Calculated properties

HSE06 run on oxygen vacancy near the a-HfO₂/a-Al₂O₃ interface, z = 5.2 Å into a-HfO₂ (z = 0 at interface 2), bonding neighbors: 4 Hf (remark: one site in one model; a metastable level; this method missed its lab check) finished: ε(+1/0) − E_VBM, a-HfO₂ = 3.75 eV, trap level (+1/0) below EC of a-HfO₂ = 1.80 eV, ε(+1/0) − E_VBM, a-Al₂O₃ = 3.49 eV, trap level (+1/0) below EC of a-Al₂O₃ = 1.95 eV
HISS run on interstitial H near the interface of amorphous HfO2 on amorphous SiO2, 3.8 Å into the amorphous HfO2 from interface 1, bonded to 1 O at charge +1, bonded to 3 Hf at charge -1 (remark: one site in one model; a metastable level in HSE06; the same calculation in HSE06 missed its lab check) finished: ε(0/-1) − E_VBM, a-HfO₂ = 2.48 eV
HSE06 run on an O vacancy near the interface of amorphous HfO2 on amorphous In3GaZn2O8, 4.4 Å into the amorphous HfO2 from interface 1, at a site bonded to 3 Hf (remark: one site in one model; one charge is only metastable; the defect moves or rebonds away from this site; not converged with the cell's size; a lower structure may be missing; this method missed its lab check) finished: ε(+2/0) − E_VBM, a-HfO₂ = 4.67 eV, trap level (+2/0) below EC of a-HfO₂ = 0.88 eV